CoPt2Cu (R3m) was studied in PBEsol (remark: without LO-TO splitting), where its highest phonon wavenumber at q = 0 (without LO–TO splitting) equals 275 cm^-1. GaZnScCa (F4̄3m, no. 216) was studied in PET-OMat-S (machine-learned potential) (remark: without LO-TO splitting), where its highest phonon wavenumber at q = 0 (without LO–TO splitting) equals 210 cm^-1. Within PBEsol, InNiMg (Pnma, no. 62) (remark: without LO-TO splitting) is found to have a highest phonon wavenumber at q = 0 (without LO–TO splitting) of 276 cm^-1. Within SevenNet-0 (machine-learned potential), V5Cr (P63/mmc) (remark: without LO-TO splitting) is found to have a highest phonon wavenumber at q = 0 (without LO–TO splitting) of 356 cm^-1. Ba2CaCu2ZnO6 (P4/mmm) was studied in PBEsol (remark: without LO-TO splitting), where its highest phonon wavenumber at q = 0 (without LO–TO splitting) equals 766 cm^-1. NiCo₂Ta (I4̄m2, no. 119) was studied in SevenNet-0 (machine-learned potential) (remark: without LO-TO splitting), where its highest phonon wavenumber at q = 0 (without LO–TO splitting) equals 233 cm^-1. NiFe₂ (Pnma, no. 62) was studied in EAM (force field) (remark: doubtful: it relaxed to a cell whose proportions differ from the given one's by over 8%; without LO-TO splitting), where its highest phonon wavenumber at q = 0 (without LO–TO splitting) equals 426 cm^-1. Within r2SCAN, Ti2CrCo (Fm-3m) (remark: doubtful; without LO-TO splitting) is found to have a highest phonon wavenumber at q = 0 (without LO–TO splitting) of 240 cm^-1. Within PBEsol, Al₅W₂ (P4/mbm, no. 127) (remark: without LO-TO splitting) is found to have a highest phonon wavenumber at q = 0 (without LO–TO splitting) of 402 cm^-1. Rh₄VMg₃ (R3̄m, no. 166) was studied in PBEsol (remark: without LO-TO splitting), where its highest phonon wavenumber at q = 0 (without LO–TO splitting) equals 338 cm^-1. Ni₂Co₃Fe₂ (C2/m, no. 12) was studied in MACE-MPA-0 (machine-learned potential) (remark: without LO-TO splitting), where its highest phonon wavenumber at q = 0 (without LO–TO splitting) equals 229 cm^-1. dittmarite-type KH₂MnPO₅ was studied in PET-OMat-S (machine-learned potential) (remark: not the ground state; without LO-TO splitting), where its highest phonon wavenumber at q = 0 (without LO–TO splitting) equals 3447 cm^-1. Sn₃Pd₂Sr₃ (C2/m, no. 12) was studied in PET-MAD-S 1.6 (machine-learned potential) (remark: without LO-TO splitting), where its highest phonon wavenumber at q = 0 (without LO–TO splitting) equals 202 cm^-1. Within PBEsol, Pd₂HfP₂ (P3̄m1, no. 164) (remark: without LO-TO splitting) is found to have a highest phonon wavenumber at q = 0 (without LO–TO splitting) of 332 cm^-1. ZnPtSr (P6̄2m, no. 189) was studied in PET-OMat-S (machine-learned potential) (remark: without LO-TO splitting), where its highest phonon wavenumber at q = 0 (without LO–TO splitting) equals 167 cm^-1. Within PBEsol, Ga₂NbTa₂ (P4/mbm, no. 127) (remark: without LO-TO splitting) is found to have a highest phonon wavenumber at q = 0 (without LO–TO splitting) of 310 cm^-1. Within PET-MAD-S 1.6 (machine-learned potential), TiRu3P2 (Pmc21) (remark: without LO-TO splitting) is found to have a highest phonon wavenumber at q = 0 (without LO–TO splitting) of 447 cm^-1. Within EAM (force field), ZrNiCuAl (P-6m2) (remark: without LO-TO splitting) is found to have a highest phonon wavenumber at q = 0 (without LO–TO splitting) of 303 cm^-1. Within BLYP, BiNiLa (F4̄3m, no. 216) (remark: without LO-TO splitting) is found to have a highest phonon wavenumber at q = 0 (without LO–TO splitting) of 120 cm^-1. Pd₂LaGeSb (P4/nmm, no. 129) was studied in PBEsol (remark: without LO-TO splitting), where its highest phonon wavenumber at q = 0 (without LO–TO splitting) equals 234 cm^-1. TiNb3C2P2 (P3m1) was studied in PBEsol (remark: without LO-TO splitting), where its highest phonon wavenumber at q = 0 (without LO–TO splitting) equals 637 cm^-1. Within PBEsol, TiYF₆ (Fm3̄m, no. 225) (remark: without LO-TO splitting) is found to have a highest phonon wavenumber at q = 0 (without LO–TO splitting) of 610 cm^-1. Ag2B2SSe3 (C2) was studied in PBEsol (remark: without LO-TO splitting), where its highest phonon wavenumber at q = 0 (without LO–TO splitting) equals 638 cm^-1. CoAsO4 (Imma) was studied in PBEsol (remark: without LO-TO splitting), where its highest phonon wavenumber at q = 0 (without LO–TO splitting) equals 681 cm^-1.